Simulation summary

Formula & Space group & System & Method & Remark & Result \\
\hline
single gas-phase pair of neutral Hf and Ir atoms & - & lowest electronic state found, relative to the separated-atom limit & scalar-relativistic ωB97M-V & not checked against measurements & V(r = 0.45 Å) 7332.6 eV; V(r = 0.5 Å) 5153.5 eV; V(r = 0.6 Å) 2602.9 eV; V(r = 0.7 Å) 1406.2 eV; V(r = 0.8 Å) 794.3 eV; V(r = 0.9 Å) 460.0 eV \\
amorphous InGaZnO_x (In/Ga/Zn molar ratio 3/1/2) & - & O atom (bonded to 4 In; 3.61 Å from the defect) at interstitial H (charge -1; as a hydroxyl; nearest metals In at 2.4 Å, In at 2.5 Å, Ga at 2.6 Å, Zn at 2.7 Å and Zn at 2.8 Å) & HSE06 on r²SCAN geometries & such values missed their lab check; a learned potential made the glass; metals trap two of the electrons, and in HSE06 such forms are almost never as stable as charge +1 & ¹⁷O NMR quadrupolar coupling parameter C_Q -0.97 MHz \\
O-site N in amorphous In-Ga mixed oxide ([In]:[Ga] = 1:1) & - & O site originally coordinated by two Ga (1.88, 1.93 Å) and one In (2.17 Å), Fermi level at the CBM, referenced to ½N$_{2}$ and ½O$_{2}$ & DFT (r2SCAN) & a learned potential made the glass; not checked against measurements, and a related check on crystals missed; a single hole may be bound too weakly; one site in one model & charged-state formation energy (q = 0) 4.90 eV \\
AlCu$_{3}$ & #59 & Cu_Al–V_Al defect complex, cell chosen so that a < b & RPBE + transition-state theory with r²SCAN vibrations & the same calculation in r2SCAN missed its lab check on diffusion in compounds; its lowest form is Cu vacancy plus 2 × Cu on Al's site; a lower path may exist & log10(D$_{defect}$,c / cm² s⁻¹) at 300 °C -10.3 \\
monoclinic (P21/c) ZrO2 with Y on 6.25% of the cation sites and compensating vacancies on 1.56% of the O sites, with the dopants filling adjacent cation planes in turn, normal to the polar phase's c axis & - & stress-free, Zr30Y2O63 cell & hybrid DFT (HSE06) & - & mean static relative permittivity at constant strain 19.0; average ion-clamped dielectric constant ε$_{∞}$ 4.43; minimum principal value of the static relative permittivity tensor at fixed strain 16.4; intermediate principal low-frequency dielectric constant at constant strain, ionic plus electronic 19.4; largest principal static relative permittivity ε^S 21.1 \\
gaseous SiF2(NHMe) & - & name: difluoro(methylamido)silicon & CCSD(T)//ωB97X-D3(BJ) & not checked against measurements & first vertical ionization energy 8.47 eV; adiabatic ionisation energy 7.24 eV; vertical electron affinity (VEA) 0.89 eV; adiabatic electron affinity 1.73 eV; VDE of the anion 2.59 eV \\
Σ75 (7-51)[11-2] symmetric tilt grain boundary in CsCl-type RuAl & - & - & DFT (r2SCAN) & may depend on the cell's size & radius of the largest interstitial hole, to the nearest nucleus 2.27 Å \\
Hf$_{0.5}$Zr$_{0.5}$O$_{2}$ on SiO$_{2}$ (both amorphous) & - & model's 15 O atoms bonded to two Zr and one Hf in the amorphous Hf0.5Zr0.5O2 in a stack & PBEsol on HSE06 geometries & atoms' shifts narrowly missed their lab check; one small model of the interface & mean initial-state O 1s BE shift vs. the mean line inside the a-Hf$_{0.5}$Zr$_{0.5}$O$_{2}$ 0.07 eV; minimum initial-state O 1s core-level shift relative to the mean line inside the amorphous Hf$_{0.5}$Zr$_{0.5}$O$_{2}$ -0.17 eV; highest O 1s core-level BE shift excluding final-state effects, referenced to the mean line inside the amorphous Hf$_{0.5}$Zr$_{0.5}$O$_{2}$ 0.28 eV \\
CsCl-type InPd & - & - & RPBE + Boltzmann transport with electron-phonon scattering & the same calculation in r2SCAN missed its lab check on Hall coefficients for a constant mean free path & ordinary R$_{H}$ (295 K, B → 0) 0.498 ×10⁻¹⁰ m³/C; lattice-scattering-limited Hall mobility at 295 K 2.6 cm²/Vs \\
gas-phase reaction AlH2Cl → AlCl + H2 & - & - & r²SCAN+rVV10//PBE0-D3(BJ) & the same calculation in ωB97M-V missed its lab check on main-group barriers & ΔH‡ at 298 K for one step 295.5 kJ/mol \\
hafnon (HfSiO$_{4}$) & - & Ga in an interstitial position, in the most stable geometry along its diffusion pathway & hybrid DFT (HSE06) & not checked against measurements & min eig(P$_{ij}$), elastic dipole tensor, q = +3, E$_{F}$ − E$_{VBM}$ = 0 (positive for expansion) 11.9 eV; intermediate principal component of the defect elastic dipole in charge state +3, Fermi energy at the valence-band maximum, positive for a defect that expands the host 13.4 eV; largest principal value of the elastic dipole tensor in charge state +3 with the Fermi level at the VBM (positive for lattice expansion) 22.7 eV \\
a-InGaZnO$_{4}$ at a low density of 5.53 g/cm³ & - & Ga atom (bonded to 4 O; 3.57 Å from the defect) at an O vacancy holding two H (charge +2; as one H on metal and a hydroxyl; the missing O was bonded to 2 In and 2 Zn; nearest metals In at 1.9 Å, In at 2.1 Å, Zn at 2.4 Å, Zn at 3.1 Å and Ga at 3.6 Å) & HSE06 on r²SCAN geometries & such values missed their lab check; a learned potential made the glass & C_Q (e²qQ/h) of ⁷¹Ga 14.2 MHz \\
anatase TiO$_{2}$:Si (1 Si_Ti per 16 f.u.) & - & fully optimized at 0 GPa, space group P$\bar{4}$m2, anatase prototype axes, a ≤ b & DFT (PBEsol) & not checked against measurements & a-axis lattice constant 3.750 Å; b-axis length 3.750 Å; lattice constant c 9.516 Å; cell volume per formula unit 33.46 Å³ \\
an O vacancy near the interface of amorphous HfO2 on amorphous InGaZn4O7 & - & 3.1 Å into the amorphous HfO2 from interface 2, at a site bonded to 3 Hf + 1 Zn & HISS & one site in one model; one charge is only metastable; a nearby site is lower; a lower state of another sort isn't counted; not converged with the cell's size; a lower structure may be missing; the same calculation in HSE06 missed its lab check & E$_{t}$ − E$_{v}$ (+2/+1), a-InGaZn$_{4}$O$_{7}$ 4.54 eV; E$_{t}$ − E$_{v}$ (+2/0), a-InGaZn$_{4}$O$_{7}$ 4.39 eV \\
freestanding (011)-oriented Hf$_{0.5}$Zr$_{0.5}$O$_{2}$ thin film 8 cation layers thick, cut from the ferroelectric orthorhombic Pca2_1 phase & - & polar axis: c, ordering: alternate Hf/Zr planes, surface substitution: O → NH, count on each face: 3 per 37 Å² cell & r²SCAN+rVV10 & not checked against measurements; it may have no barrier to the lower form; sensitive to the arrangement of H; only metastable; the k-mesh can miss a band edge & IE (positive polar face) 4.10 eV; IP (P⁻ surface) 4.86 eV; E$_{ea}$ (positively polarised face) 0.94 eV; E$_{vac}$ − E$_{CBM}$ at the negative polar face 1.70 eV; calculated VBM–CBM gap (counting any surface states) 3.16 eV \\
SiMe3Cl adsorbed on hydroxylated β-Ga2O3(010), with 5.8 terminal OH and 5.8 bridging OH per nm² & - & coverage 0.73 per nm², reacted: split into SiC3H9 (on O) and Cl (on Ga), 1 Si-Cl bond opened & ωB97M-V//r²SCAN+rVV10 & not checked against measurements; other products may be lower & ΔE$_{ads}$, reactive, from the gas phase (exothermic < 0) -1.80 eV \\